Computed values

We ran PBE on LaYS₃ in P3m1 (under uniaxial strain of +2.4% in the [0001] direction) and found that its unit-cell parameter a is 4.490 Å, its length of lattice vector c is 7.282 Å, its volumetric mass density is 4.233 g cm⁻³, its average nearest-neighbor distance is 2.800 Å, its shortest S–neighbor distance in the first coordination shell is 2.676 Å and its d_max from S to its first coordination shell is 3.760 Å.
When a two-dimensional structure of SnSSe is calculated with HSEsol, the calculated minimum direct band gap is 2.195 eV.
When CaF2-type PtAl₂ is calculated with PET-OMAD-S (machine-learned potential), the minimum optical phonon frequency ω_min at the Γ point (imaginary modes negative) is 239.5 1/cm.
We ran PBE on YFe₄Ge₂ in Pnnm and found that its formation enthalpy is -0.33 eV atom⁻¹.
When LiNaO in P4/nmm (ε_biax = -0.8% in the (001) plane) is calculated with MACE-MPA-0+D3(BJ) (machine-learned potential), the mean atomic volume is 9.7 Å^3/atom.
When GeSi₂ in P3m1 (under uniaxial strain of +1% in the [0001] direction) is calculated with GFN1-xTB (tight binding), the average electron effective mass is 0.32 m₀.
We ran LDA on half-Heusler TaFeSb in F-43m (remark: without LO-TO splitting) and found that its ω_max(Γ) is 287 1/cm.
When Co2AgTi in P-6m2 is calculated with EAM (force field), the elastic constant C44 is 43.25 GPa, the Poisson's ratio (Voigt–Reuss–Hill average) is 0.344, the v_L (polycrystal) is 4.993 km/s, the polycrystalline shear wave velocity is 2.437 km/s and the θ_D^el is 335.2 K.
When TaWSe₄ in P6̄m2 is calculated with PBEsol (remark: doubtful: it includes the strain energy of another functional's geometry), the formation enthalpy is -0.70 eV atom⁻¹.
When B2 RuHf in Pm3̄m is calculated with LDA, the DOS within ~0.2 eV of E_F is 0.243 states/eV per atom, the mean magnitude of the group velocity on the Fermi surface is 7.249 10⁵ m/s, the Voigt–Reuss–Hill shear modulus is 104.3 GPa, the VRH Young's modulus is 271.4 GPa, the elastic constant C11 is 414.2 GPa and the elastic constant C12 is 134.2 GPa.
We ran MACE-MPA-0 (machine-learned potential) on CaZrTa2O8 in C2 (-1.5% biaxial strain in the (100) plane) and found that its mean atomic volume is 11.9 Å^3/atom.
In experiments on Ge (Fd-3m), the Knoop hardness is 750 kgf/mm², or 7.35 GPa, the longitudinal speed of sound is 5.41 km/s, the transverse speed of sound is 3.1 km/s (293 K) and the Debye temperature is 362 K. We ran PET-MAD-S 1.6 (machine-learned potential) on diamond-cubic Ge in Fd-3m and found that its empirical Vickers hardness estimate is 5.422 GPa, its v_L (polycrystal) is 4.533 km/s, its polycrystalline shear wave velocity is 2.617 km/s and its θ_D^el is 304.1 K.
We ran PBEsol on BAl₅N₅P in P3m1 (under uniaxial strain of +0.8% in the [0001] direction) and found that its m_h* (harmonic average over directions) is 0.391 m₀.
When MoTeSe in P3m1 is calculated with rev-vdW-DF2, the mean magnitude of the group velocity on the Fermi surface is 2.885 10⁵ m/s.
We ran PBEsol on ScGa2AlO6 in R3 and found that its formation enthalpy is -2.64 eV atom⁻¹.
We ran LDA on Mg₂CdZn₂O₅ in R3m and found that its mean atomic volume is 12.4 Å^3/atom.
We ran LDA on ScGa2AlN4 in P3m1 (+3.6% biaxial strain in the (0001) plane) and found that its average electron effective mass is 0.21 m₀.
We ran PBE on NbTiO₄ in P2₁/c (remark: doubtful: it includes the strain energy of another functional's geometry) and found that its formation enthalpy is -2.74 eV atom⁻¹.
When W₃MoSe₈ in P6̄m2 is calculated with HSE06@PBE, the calculated bandgap energy is 1.22 eV.
When Cd₅S₂SeTe₂ in I4̄m2 is calculated with LDA, the m_h* (harmonic average over directions) is 0.165 m₀.
We ran PET-MAD-S 1.6 (machine-learned potential) on GaSb11 in Cm and found that its formation enthalpy is 0.04 eV atom⁻¹.
We ran PBE on BaVO2S in Pmm2 (+2.25% uniaxial strain along [010], other dimensions held) and found that its DOS within ~0.2 eV of E_F is 0.428 states/eV per atom, its spin polarization near E_F is 89.34 %, its maximum local spin moment is 0.925 Bohr magnetons and its uniaxial stress (+ tensile, − compressive) is 2.269 GPa.
When Sc₂GaAl in Cmmm is calculated with PBE, the mean atomic volume is 19.2 Å^3/atom.
We ran PBE0 on Mo3WSe8 in Pmm2 (+1.5% biaxial strain in the (010) plane) and found that its calculated bandgap energy is 1.89 eV.
When Heusler Rh2CuSn in Fm-3m (+3.6% biaxial strain in the (001) plane) is calculated with PBE, the DOS within ~0.2 eV of E_F is 0.389 states/eV per atom, the mean magnitude of the group velocity on the Fermi surface is 5.300 10⁵ m/s, the E_strain is 20.98 meV/atom and the direction-averaged in-plane stress σ_ip (positive for tension) is 6.529 GPa.
We ran CHGNet 0.3.0 (machine-learned potential) on V₂CN in P3̄m1 (under uniaxial strain of -1% in the [0001] direction) and found that its mean atomic volume is 8.8 Å^3/atom.
We ran PBEsol on BaFe₂PAs in I4mm (under uniaxial strain of +3.6% in the [110] direction) and found that its calculated bandgap energy is 0.00 eV.
We ran PBEsol on Sr₂HfTiO₆ in Amm2 (Amm2 starting geometry) (remark: doubtful) and found that its m_h* (harmonic average over directions) is 1.413 m₀.
When BaFe₂TiO₆ in R3 is calculated with PET-OMat-S (machine-learned potential), the compression modulus is 135 GPa.
We ran r2SCAN on BaSrZrTiO₆ in Pmm2 (ε_biax = +4.5% in the (001) plane) (remark: doubtful: the result may have an error that comes from the set-up or the analysis) and found that its average electron effective mass is 1.54 m₀.
We ran PBEsol on FeNiBi₂ in Cmmm (under uniaxial strain of +2.4% in the [100] direction) and found that its unit-cell parameter a is 5.523 Å, its b lattice parameter is 9.677 Å, its length of lattice vector c is 8.840 Å, its volumetric mass density is 11.23 g cm⁻³, its average nearest-neighbor distance is 2.729 Å and its shortest Ni–neighbor distance in the first coordination shell is 2.714 Å.
When Sb in Pm3̄m (at 1.5 GPa) is calculated with LDA, the DOS within ~0.2 eV of E_F is 0.459 states/eV per atom and the mean magnitude of the group velocity on the Fermi surface is 16.44 10⁵ m/s.